Computed values

crystal	symmetry	case	theory	remark	result
Pd7Se2	No. 14	dilute limit of Cu doping	r²SCAN	it replaces Pd	solution energy at the solubility limit 0.44 eV; volume difference relative to the pure host -2.1 Å³ per solute atom
MgPd5P	P4/mmm	dilute Al solute	r²SCAN	it replaces Mg	solution energy at the solubility limit -0.14 eV; volume difference relative to the pure host -3.0 Å³ per solute atom
SrAu2Si2	No. 139	dilute limit of Mg doping	r²SCAN	it replaces Au	solution energy at the solubility limit 0.43 eV; volume difference relative to the pure host 4.8 Å³ per solute atom
CaV3Sb4	No. 69	dilute limit of Nb doping	r²SCAN	it replaces V	solution energy at the solubility limit 0.10 eV; volume difference relative to the pure host 2.8 Å³ per solute atom; impurity moment μ_imp 0.3 Bohr magnetons
palladosilicide (Pd2Si)	-	dilute limit of Mn doping	r²SCAN	it replaces Pd	solution energy at the solubility limit 0.03 eV; volume difference relative to the pure host 1.4 Å³ per solute atom; impurity moment μ_imp 4.0 Bohr magnetons
SrRuO3	No. 62	dilute limit of Te doping	r²SCAN	it replaces Ru	solution energy at the solubility limit 1.44 eV; volume difference relative to the pure host 5.9 Å³ per solute atom
Zr4BN3	No. 221	dilute limit of Cu doping	r²SCAN	it replaces B	solution energy at the solubility limit 1.67 eV; volume difference relative to the pure host 6.9 Å³ per solute atom
Sr2CuMnO3S	No. 129	dilute limit of Ti doping	r²SCAN	it replaces Mn	solution energy at the solubility limit 0.10 eV; volume difference relative to the pure host 5.0 Å³ per solute atom
ZrSn2	No. 70	dilute limit of Si doping	r²SCAN	it replaces Sn	solution energy at the solubility limit 0.96 eV; volume difference relative to the pure host -8.9 Å³ per solute atom
Mo2RuB2	Pnnm	dilute Ga solute	r²SCAN	it replaces Ru	solution energy at the solubility limit 1.74 eV; volume difference relative to the pure host 0.7 Å³ per solute atom
Er2Ni2Al	No. 71	dilute limit of Sn doping	r²SCAN	it replaces Al	solution energy at the solubility limit 0.30 eV; volume difference relative to the pure host 6.6 Å³ per solute atom
YB4	No. 127	dilute limit of Al doping	r²SCAN	it replaces Y	solution energy at the solubility limit 2.01 eV; volume difference relative to the pure host -0.4 Å³ per solute atom